Computed values

gas-phase ion-pair formation e⁻ + ZrCpF3 → ZrCpF2⁺ + F⁻ + e⁻
functional: ωB97M-V//ωB97X-D3(BJ)
remark: not checked against measurements
minimum energy thermochemically required for the reaction at 0 K: 9.87 eV

the gas-phase dissociative ionization e⁻ + Hf(CF3)(OMe)3 → Hf(CF3)(OMe)2⁺ (rearranged) + OCH3 + 2 e⁻
functional: ωB97M-V//ωB97X-D3(BJ)
remark: not checked against measurements
minimum energy thermochemically required for the reaction at 0 K: 10.19 eV

the gas-phase dissociative ionization e⁻ + iPrOH → (CH3)2COH + H⁺ + 2 e⁻, parent molecule: isopropanol
functional: CCSD(T)//ωB97X-D3(BJ)
minimum energy thermochemically required for the reaction at 0 K: 17.59 eV

gas-phase ion-pair formation e⁻ + TiCl2(NEtMe) → TiCl(NEtMe)⁺ + Cl⁻ + e⁻
functional: ωB97M-V//ωB97X-D3(BJ)
remark: not checked against measurements
minimum energy thermochemically required for the reaction at 0 K: 7.59 eV

Ir(CO)⁺ + SiH3⁻ channel in the electron-impact ion-pair dissociation of gas-phase Ir(SiH3)(CO)
functional: r2SCAN-D4//ωB97X-D3(BJ)
remark: not checked against measurements; includes a large, rough spin-orbit shift
minimum energy thermochemically required for the reaction at 0 K: 10.31 eV

gas-phase dissociative electron attachment e⁻ + MoCl4(PMe3)2 → MoCl3(PMe3)2⁻ + Cl
functional: r2SCAN-D4//ωB97X-D3(BJ)
remark: not checked against measurements
minimum energy thermochemically required for the reaction at 0 K: 1.68 eV

dissociation of an isolated ZrCl3Br molecule into ZrCl2Br and Cl⁻ upon capture of a free electron
functional: r2SCAN-D4//ωB97X-D3(BJ)
remark: not checked against measurements
minimum energy thermochemically required for the reaction at 0 K: 1.37 eV

the gas-phase ion-pair formation e⁻ + Se(OH)(OEt) → Se(OEt)⁺ + OH⁻ + e⁻
functional: B2GP-PLYP-D3(BJ)//ωB97X-D3(BJ)
remark: not checked against measurements
minimum energy thermochemically required for the reaction at 0 K: 9.54 eV

gas-phase dissociative electron attachment e⁻ + WCp(CO)2(NO) → W(CO)2(NO) + Cp⁻
functional: PBE0-D3(BJ)//ωB97X-D3(BJ)
remark: not checked against measurements
minimum energy thermochemically required for the reaction at 0 K: 3.89 eV

gas-phase electron-impact dissociative ionization e + CuI2 → CuI⁺ + I + 2e
functional: PBE0-D3(BJ)//ωB97X-D3(BJ)
remark: not checked against measurements; the double hybrid and the other functionals disagree; includes a large, rough spin-orbit shift
minimum energy thermochemically required for the reaction at 0 K: 10.71 eV

the gas-phase dissociative electron attachment e⁻ + InH(OH) → In(OH) + H⁻
functional: CCSD(T)//ωB97X-D3(BJ)
remark: not checked against measurements
minimum energy thermochemically required for the reaction at 0 K: 0.09 eV

the gas-phase dissociative ionization e⁻ + ZnF(OH) → ZnF + OH⁺ + 2 e⁻
functional: PBE0-D3(BJ)//ωB97X-D3(BJ)
remark: not checked against measurements
minimum energy thermochemically required for the reaction at 0 K: 16.92 eV

the gas-phase dissociative electron attachment e⁻ + HiPr-amd → (CH3)2CHNC(CH3)NH⁻ + iPr, parent molecule: N,N'-diisopropylacetamidine
functional: PBE0-D3(BJ)//ωB97X-D3(BJ)
remark: not checked against measurements
minimum energy thermochemically required for the reaction at 0 K: 1.39 eV

H-loss channel forming HfCl⁻ in DEA to gaseous HfHCl
functional: r2SCAN-D4//ωB97X-D3(BJ)
remark: not checked against measurements
minimum energy thermochemically required for the reaction at 0 K: 2.42 eV

gas-phase dissociative electron attachment e⁻ + SiH3(OSiMe3) → SiH2(OSiMe3) + H⁻
functional: PBE0-D3(BJ)//ωB97X-D3(BJ)
remark: not checked against measurements
minimum energy thermochemically required for the reaction at 0 K: 3.14 eV

dissociation of an isolated SnCl3 molecule into SnCl2 and Cl⁻ upon capture of a free electron
functional: B2GP-PLYP-D3(BJ)//ωB97X-D3(BJ)
remark: not checked against measurements
minimum energy thermochemically required for the reaction at 0 K: -1.77 eV

electron-induced heterolytic dissociation Ir(C2H4)(CO) → Ir(CO)⁻ + C2H4⁺ in the gas phase
functional: r2SCAN-D4//ωB97X-D3(BJ)
remark: not checked against measurements; includes a large, rough spin-orbit shift
minimum energy thermochemically required for the reaction at 0 K: 10.68 eV

gas-phase dissociative ionization e⁻ + V(vinyl)Cl3 → VCl3 + C2H3⁺ + 2 e⁻
functional: r2SCAN-D4//ωB97X-D3(BJ)
remark: not checked against measurements
minimum energy thermochemically required for the reaction at 0 K: 11.03 eV

gas-phase dissociative ionization e⁻ + Si(OMe)3(OPh) → Si(OMe)3 + OPh⁺ + 2 e⁻
functional: PBE0-D3(BJ)//ωB97X-D3(BJ)
remark: not checked against measurements
minimum energy thermochemically required for the reaction at 0 K: 13.05 eV

the gas-phase ion-pair formation e⁻ + GaMe2(NC4H8) → GaMe2⁻ + NC4H8⁺ (rearranged) + e⁻, ligand: pyrrolidino
functional: B2GP-PLYP-D3(BJ)//ωB97X-D3(BJ)
remark: not checked against measurements
minimum energy thermochemically required for the reaction at 0 K: 7.70 eV

gas-phase dissociative ionization e⁻ + BH2(vinyl) → BH2 + C2H3⁺ + 2 e⁻
functional: r2SCAN-D4//ωB97X-D3(BJ)
remark: not checked against measurements
minimum energy thermochemically required for the reaction at 0 K: 13.45 eV

the gas-phase dissociative electron attachment e⁻ + SiH3(dmp) → SiH2(dmp) + H⁻, dmp: 3-dimethylaminopropyl
functional: CCSD(T)//ωB97X-D3(BJ)
remark: not checked against measurements
minimum energy thermochemically required for the reaction at 0 K: 3.13 eV

dissociation of an isolated ReO2(OH) molecule into ReO(OH) and O⁻ upon capture of a free electron
functional: PBE0-D3(BJ)//ωB97X-D3(BJ)
remark: not checked against measurements
minimum energy thermochemically required for the reaction at 0 K: 5.45 eV

gas-phase dissociative ionization e⁻ + TaMeCl3 → TaMeCl2⁺ + Cl + 2 e⁻
functional: CCSD(T)//ωB97X-D3(BJ)
remark: not checked against measurements
minimum energy thermochemically required for the reaction at 0 K: 11.75 eV